First-principles data

PBEsol predicts that BaPdAs (space group P-6m2) has an atomic volume of 25.3 A^3/atom.